We ran r2SCAN+rVV10 on chalcopyrite copper gallium diselenide and found that its electrons' distance to the next band at their edge is 1.50 eV, its holes' least distance to the next band, among the states near their edge is 0.03 eV, its hole mass in the lightest direction is 0.49 mₑ, its hole mass in the heaviest direction is 0.71 mₑ, its distance from the holes' edge to the other spin's is 0.00 eV and its holes' distance to the next band at their edge is 0.11 eV. When it is measured, the hole mass is 1.2 m_e.
We ran r2SCAN+rVV10 on CaBi2Ta2O9 in Cmc21 and found that its electrons' distance to the next band at their edge is 0.06 eV, its holes' least distance to the next band, among the states near their edge is 0.00 eV, its hole mass in the lightest direction is 3.64 mₑ, its hole mass in the heaviest direction is 5.04 mₑ, its distance from the holes' edge to the other spin's is 0.00 eV and its holes' distance to the next band at their edge is 0.35 eV.
We ran r2SCAN+rVV10 on AlScCO in R-3m, #166 and found that its electrons' distance to the next band at their edge is 0.66 eV, its holes' least distance to the next band, among the states near their edge is 0.00 eV, its hole mass in the lightest direction is 0.38 mₑ, its hole mass in the heaviest direction is 37.49 mₑ, its distance from the holes' edge to the other spin's is 0.00 eV and its holes' distance to the next band at their edge is 0.00 eV.
When wurtzite cadmium telluride in P6_3mc, #186 is calculated with r2SCAN+rVV10, the electrons' distance to the next band at their edge is 0.79 eV, the holes' least distance to the next band, among the states near their edge is 0.00 eV, the hole mass in the lightest direction is 0.76 mₑ, the hole mass in the heaviest direction is 1.12 mₑ, the distance from the holes' edge to the other spin's is 0.00 eV and the holes' distance to the next band at their edge is 0.00 eV. In experiments on CdTe (zincblende, F-43m), the hole mass is 0.66 m_e.